Calculated properties

Crystal; Symmetry; System; Functional; Remark; Result
ordered Ga0.75Al0.25P; P-43m, no. 215; Ta on the Al site, ordered phase of the alloy; hybrid DFT (HSE06); -; "ZPL of the conduction-band-to-defect transition (initial charge state +1) 1.33 eV; Franck–Condon shift for electron capture at charge +1 0.12 eV; Eem (radiative e⁻ capture, initial charge +1) 1.21 eV; emission FWHM at room temperature for electron capture in charge state +1 0.18 eV"
gaseous PtMe2(PMe3); -; name: dimethyl(trimethylphosphine)platinum; binary-encounter-Bethe (BEB) theory on G0W0 levels//ωB97X-D3(BJ); not checked against measurements; "total ionization cross section at an incident electron energy of 8 eV 0.0508 Å²; total ionization cross section at an incident electron energy of 10 eV 1.42 Å²; total ionization cross section at an incident electron energy of 12 eV 3.03 Å²; total ionization cross section at an incident electron energy of 15 eV 6.59 Å²; total ionization cross section at an incident electron energy of 20 eV 13.3 Å²; total ionization cross section at an incident electron energy of 30 eV 22.2 Å²"